Simulation summary

tetragonal Fe$_2$BrF$_5$ (No. 125) / r2SCAN+U+rVV10 / volume: 16 Å³/atom